silicon-I, Mn interstitial, charge +2, spin 5/2, about Td symmetry, nucleus: Si with 4 Si at 2.35 Å, 4.82 Å from the atom with the most spin, mean of 4 alike; DD-PBE0 on HSE06 geometries; net spin within the atom's Voronoi cell 0.025 electrons